First-principles data

Task: estimate the r²SCAN+rVV10 with HSE06 band edges result for I-42d CdSnP2(110) on P-4m2 AlGaAs2(112) [zincblende (110)], fit 3 (remark: not checked against measurements).
Answer: valence band offset E_v(film) − E_v(substrate) -0.08 eV and conduction band offset E_c(film) − E_c(substrate) -0.63 eV

Task: estimate the r²SCAN+rVV10 with HSE06 band edges result for the SnSe(010) [Cmcm]/InSe(0001) [P6_3/mmc] heterointerface.
Answer: valence band offset E_v(film) − E_v(substrate) 1.26 eV and conduction band offset E_c(film) − E_c(substrate) 0.63 eV

Q: What does r²SCAN+rVV10 with dielectric-dependent hybrid r²SCAN band edges give for the chalcopyrite AgAlTe2(110)/tetragonal CdZnTe2(112) [zincblende (110)] heterointerface, coincidence cell 2 (remark: not checked against measurements)?
A: The valence band offset E_v(film) − E_v(substrate) is -0.04 eV and the conduction band offset E_c(film) − E_c(substrate) is 0.44 eV.

Q: What does r²SCAN+rVV10 with dielectric-dependent hybrid r²SCAN band edges give for Fm-3m ScN(100) on P63mc GaN(10-10) (remark: this method missed its lab check)?
A: The valence band offset E_v(film) − E_v(substrate) is 1.60 eV and the conduction band offset E_c(film) − E_c(substrate) is -1.19 eV.

In the lab, the interface of GaSb with AlSb shows a valence band offset of 0.4 eV (GaSb's edge is the higher, 300 K).
Task: estimate the HSE result for the zinc-blende AlSb(110)/cubic GaSb(110) heterointerface.
Answer: valence band offset E_v(film) − E_v(substrate) -0.40 eV

Q: What does r²SCAN+rVV10 with HSE06 band edges give for F-43m ZrCoBi(110) on Pnma GdAlO3(001) (remark: 4f levels left out)?
A: The valence band offset E_v(film) − E_v(substrate) is 3.53 eV and the conduction band offset E_c(film) − E_c(substrate) is -2.02 eV.

Q: What does r²SCAN+rVV10 with HSE06 band edges give for the hexagonal YCuO2(10-10)/α-SrBr2(100) heterointerface?
A: The valence band offset E_v(film) − E_v(substrate) is 1.08 eV and the conduction band offset E_c(film) − E_c(substrate) is -0.50 eV.

Task: estimate the r²SCAN+rVV10 with dielectric-dependent hybrid r²SCAN band edges result for the cubic InP(110)/tetragonal ZnSnP2(110) heterointerface (remark: not checked against measurements).
Answer: valence band offset E_v(film) − E_v(substrate) -0.05 eV and conduction band offset E_c(film) − E_c(substrate) -0.30 eV

Task: estimate the r²SCAN+rVV10 with dielectric-dependent hybrid r²SCAN band edges result for F-43m ZnS(110) on F-43m CuCl(110) (remark: not checked against measurements).
Answer: valence band offset E_v(film) − E_v(substrate) -0.81 eV and conduction band offset E_c(film) − E_c(substrate) 0.10 eV

Task: estimate the r²SCAN+rVV10 with HSE06 band edges result for Ia-3 Lu2O3(110) on F-43m InP(110).
Answer: valence band offset E_v(film) − E_v(substrate) -1.89 eV and conduction band offset E_c(film) − E_c(substrate) 2.44 eV

Q: What does r²SCAN+rVV10 with dielectric-dependent hybrid r²SCAN band edges give for I-42d MgGeAs2(100) on P-4m2 AlInP2(001) [zincblende (100)], fit 4 (remark: not checked against measurements)?
A: The valence band offset E_v(film) − E_v(substrate) is 0.34 eV and the conduction band offset E_c(film) − E_c(substrate) is -0.35 eV.

Q: What does r²SCAN+rVV10 with HSE06 band edges give for the tetragonal CuAlS2(110)/tetragonal BaO2(001) heterointerface?
A: The valence band offset E_v(film) − E_v(substrate) is 0.13 eV and the conduction band offset E_c(film) − E_c(substrate) is -0.59 eV.

Q: What does r²SCAN+rVV10 with HSE06 band edges give for the rhombohedral CaCO3(21-34)/triclinic In4Sn3O12(100) heterointerface?
A: The valence band offset E_v(film) − E_v(substrate) is 0.32 eV and the conduction band offset E_c(film) − E_c(substrate) is 4.67 eV.

Task: estimate the r²SCAN+rVV10 with HSE06 band edges result for the cubic LaN(100)/cubic HfO2(110) heterointerface.
Answer: valence band offset E_v(film) − E_v(substrate) 3.01 eV and conduction band offset E_c(film) − E_c(substrate) -1.78 eV

Q: What does r²SCAN+rVV10 give for the chalcopyrite CuAlTe2(001)/cubic CuI(100) heterointerface, coincidence cell 2 (remark: not checked against measurements)?
A: The valence band offset E_v(film) − E_v(substrate) is -0.26 eV and the conduction band offset E_c(film) − E_c(substrate) is -0.23 eV.

Q: What does r²SCAN+rVV10 with HSE06 band edges give for the tetragonal AlInAs2(112) [zincblende (110)]/sillenite Bi12GeO20(110) heterointerface?
A: The valence band offset E_v(film) − E_v(substrate) is 2.20 eV.

Task: estimate the r²SCAN+rVV10 with HSE06 band edges result for the tetragonal ThOSe(001)/trigonal BaMg2Sb2(0001) heterointerface.
Answer: valence band offset E_v(film) − E_v(substrate) -1.54 eV and conduction band offset E_c(film) − E_c(substrate) -1.40 eV

Task: estimate the r²SCAN+rVV10 with HSE06 band edges result for F-43m InP(110) on F-43m CdTe(110).
Answer: valence band offset E_v(film) − E_v(substrate) 0.11 eV and conduction band offset E_c(film) − E_c(substrate) 0.20 eV

Q: What does HSE give for I-42d ZnSnAs2(100) on I-42d CdGeAs2(100), fit 3 (remark: not checked against measurements)?
A: The valence band offset E_v(film) − E_v(substrate) is 0.03 eV and the conduction band offset E_c(film) − E_c(substrate) is 0.23 eV.

Q: What does r²SCAN+rVV10 with HSE06 band edges give for the cubic SrTiO3(100)/tetragonal BiOCl(001) heterointerface?
A: The valence band offset E_v(film) − E_v(substrate) is 1.86 eV.

Task: estimate the r²SCAN+rVV10 with dielectric-dependent hybrid r²SCAN band edges result for the tetragonal CdSnP2(101)/tetragonal ZnSnP2(101) heterointerface, coincidence cell 3 (remark: not checked against measurements).
Answer: valence band offset E_v(film) − E_v(substrate) -0.03 eV and conduction band offset E_c(film) − E_c(substrate) -0.52 eV

Q: What does r²SCAN+rVV10 with HSE06 band edges give for Fm-3m HfO2(110) on P3121 AlPO4(10-10)?
A: The valence band offset E_v(film) − E_v(substrate) is 1.93 eV and the conduction band offset E_c(film) − E_c(substrate) is -0.48 eV.

Task: estimate the r²SCAN+rVV10 with HSE06 band edges result for the hexagonal MgTe(11-20)/monoclinic ZrS3(001) heterointerface.
Answer: valence band offset E_v(film) − E_v(substrate) 0.66 eV and conduction band offset E_c(film) − E_c(substrate) 1.81 eV

Q: What does r²SCAN+rVV10 with HSE06 band edges give for the orthorhombic ZnSb(010)/orthorhombic PbZrO3(100) heterointerface?
A: The valence band offset E_v(film) − E_v(substrate) is 1.26 eV and the conduction band offset E_c(film) − E_c(substrate) is -1.61 eV.

Task: estimate the r²SCAN+rVV10 with HSE06 band edges result for the monoclinic As2Te3(100)/rock-salt LiH(100) heterointerface.
Answer: valence band offset E_v(film) − E_v(substrate) 0.60 eV and conduction band offset E_c(film) − E_c(substrate) -2.70 eV

Task: estimate the r²SCAN+rVV10 with HSE06 band edges result for the orthorhombic Sb2S3(100)/chalcopyrite MgGeP2(001) heterointerface.
Answer: valence band offset E_v(film) − E_v(substrate) -0.24 eV and conduction band offset E_c(film) − E_c(substrate) -0.54 eV

Q: What does r²SCAN+rVV10 with HSE06 band edges give for P41212 TeO2(110) on P21/c PrCuS2(001) (remark: 4f levels left out)?
A: The valence band offset E_v(film) − E_v(substrate) is -1.31 eV and the conduction band offset E_c(film) − E_c(substrate) is 0.76 eV.

Q: What does r²SCAN+rVV10 with HSE06 band edges give for the hexagonal CdSe(10-10)/hexagonal Na3P(0001) heterointerface?
A: The valence band offset E_v(film) − E_v(substrate) is -0.84 eV and the conduction band offset E_c(film) − E_c(substrate) is -0.54 eV.

Q: What does r²SCAN+rVV10 with HSE06 band edges give for the trigonal HfS2(0001)/hexagonal WSe2(0001) heterointerface?
A: The valence band offset E_v(film) − E_v(substrate) is -1.81 eV and the conduction band offset E_c(film) − E_c(substrate) is -1.38 eV.

Task: estimate the r²SCAN+rVV10 with HSE06 band edges result for P212121 As2O5(100) on Pna21 BiInO3(110).
Answer: valence band offset E_v(film) − E_v(substrate) -0.42 eV

Task: estimate the r²SCAN+rVV10 with HSE06 band edges result for the tetragonal AgAlSe2(101)/rhombohedral NaRhO2(10-14) heterointerface.
Answer: valence band offset E_v(film) − E_v(substrate) 0.14 eV and conduction band offset E_c(film) − E_c(substrate) -0.80 eV

Task: estimate the r²SCAN+rVV10 with HSE06 band edges result for the tetragonal AgAuF4(110)/trigonal HfSe2(0001) heterointerface.
Answer: valence band offset E_v(film) − E_v(substrate) -0.56 eV and conduction band offset E_c(film) − E_c(substrate) 0.74 eV